First-principles data

Calculations on PtNb8S20 (C2/m) with r2SCAN+rVV10 yield a K0 of 42 GPa.
With DFT-r2SCAN, we obtain for tetragonal Pd2ScSi2 (I4/mmm) a K0 of 148 GPa.
Calculations on Sr2TaN3 (Cmc21) with DFT-r2SCAN yield a K0 of 90 GPa.
With r2SCAN+U, we obtain for hexagonal Ni3Zn2O8 (P63mc) a K0 of 178 GPa.
With DFT-r2SCAN, we obtain for tetragonal GaSc8S4 (I4/m) a K0 of 83 GPa.
With DFT-r2SCAN, we obtain for eta-Ti3N2 (R-3m) a K0 of 219 GPa.
Calculations on orthorhombic Rh2Sc3Si3 (Cmcm) with DFT-r2SCAN yield a K0 of 138 GPa.
Calculations on monoclinic LaAu2S4O16 (C2/m) with DFT-r2SCAN yield a K0 of 36 GPa.
Calculations on tetragonal Al5Zn3Ba2 (P-4m2) with DFT-r2SCAN yield a K0 of 53 GPa.
With DFT-r2SCAN, we obtain for monoclinic Ni2Fe (C2/m) a K0 of 200 GPa.
Calculations on orthorhombic SnInPt2 (Pmmn) with DFT-r2SCAN yield a K0 of 138 GPa.
Calculations on orthorhombic NbTa3 (Cmcm) with DFT-r2SCAN yield a K0 of 196 GPa.